DFT results

Mg3Hf2ZrIr3Al3 [Imm2]; r2SCAN+D3(BJ)-ATM; excess enthalpy over a mechanical mixture of F-43m MgZrIrAl and F-43m MgHfIrAl -0.093 meV/atom